First-principles data

Zn2CdO3 (space group Cmc21), (110) surface / r2SCAN+rVV10 / surface energy γ: 1.26 J/m²
Mo4Hf9Si (space group P63/mmc) / r²SCAN / magnetic moment: 0.00 μ_B/atom
melilite-type MgBa2Ge2O7 / HSE / magnetic moment: 0.00 μ_B/atom
Pt2LaSi2 (space group P4/nmm), (103) surface / r2SCAN+rVV10 / surface energy γ: 1.56 J/m²
ordered Mg0.25Cd0.25Zn0.5O (space group Pmn21), (100) surface / r²SCAN / surface energy γ: 1.18 J/m²
RbLaMo2O8 (space group P4/nnc), Nb on Mo's site / r2SCAN, against HSE06's band edges / donor transition level below the conduction band minimum: 3.70 eV / deepest defect energy level (above the VBM or below the CBM, whichever is closer): 1.61 eV / defect acceptor level above the valence band edge: 1.61 eV / classical capture barrier: 1.82 eV / E_peak of the acceptor emission: 2.82 eV
Ba4In6O13 (space group Iba2) / r2SCAN+rVV10 / elongation of the equilibrium crystal shape: 1.14
ordered Hf0.25Ti0.75 (space group P63/mmc), (0001) surface / GGA-PBEsol / work function: 4.44 eV
GaSnO2 (space group R-3m), (01-18) surface / r²SCAN / work function: 3.71 eV
PdCs2As2 (space group Cmcm) / r²SCAN / average volume per atom: 34.4 Å^3/atom
La2NiRh (space group Amm2) / r²SCAN / ρ: 7.83 g/cm^3 / ΔE vs. competing phases: 9 meV/atom / Fermi-level density of states: 0.58 per eV per atom
CdNi (space group P4/mmm) / r²SCAN / magnetic moment: 0.00 μ_B/atom
La3Bi5O12 (space group I-43m) / the study of doping limits (r2SCAN, against HSE06's band edges) / n-type doping limit below the conduction band minimum: 0.96 eV / EF − EV at the p-type doping limit: 1.08 eV
VZrO4 (space group P2/c), start: r²SCAN / spin-polarised G₀W₀@r2SCAN (with PBEsol+U's spin-orbit coupling added) / fundamental gap from one-shot GW on top of r2SCAN with SOC included: 1.86 eV / CBM exchange splitting Δex (G₀W₀/r²SCAN + SOC): 0.00 eV / r2SCAN+G0W0+SOC separation between the conduction band edge and the lowest unoccupied d state: 0.00 eV
bismuth iridate (space group Fd-3m) / GGA-PBEsol / K0: 203 GPa
ErKBr4 (space group P2/c) / r2SCAN+rVV10 (remark: 4f levels left out) / calculated bandgap: 4.62 eV
Ti3GeO8 (space group C222) / r²SCAN / Debye average elastic wave velocity (vm): 4.46 km/s / highest acoustic velocity v_max over all propagation directions: 9.25 km/s / minimum acoustic velocity v_min over all propagation directions: 3.64 km/s / polycrystalline acoustic impedance: 35.3 MRayl / κ_min (Cahill, 300 K): 1.35 W/m-K
AlZn2CuS4 (space group I-42m) / DD-RSH-CAM with spin-orbit coupling / calculated bandgap: 3.93 eV
TlFeMo2O8 (space group P-3) / r2SCAN+U+rVV10 / ρ: 5.07 g/cm^3 / ΔE vs. competing phases: 26 meV/atom
Bi2LaLi (space group P4/nmm), (103) surface / r²SCAN / surface energy γ: 0.68 J/m²
chalcopyrite lithium gallium selenide, (102) surface / r2SCAN+rVV10 / surface energy γ: 0.60 J/m²
SnZrSe4 (space group Imm2), (013) surface / r2SCAN+rVV10 / surface energy γ: 0.30 J/m²
spinel ZnGa2O4 (space group Fd-3m) / G₀W₀@r2SCAN (with r2SCAN's spin-orbit coupling added) / calculated direct QP gap (G₀W₀+SOC): 5.25 eV / calculated ΔEg (direct minus fundamental, SOC-corrected G0W0): 0.25 eV
ZrNa2SiO5 (space group P21/c) / r²SCAN / enthalpy of formation: -2.96 eV per atom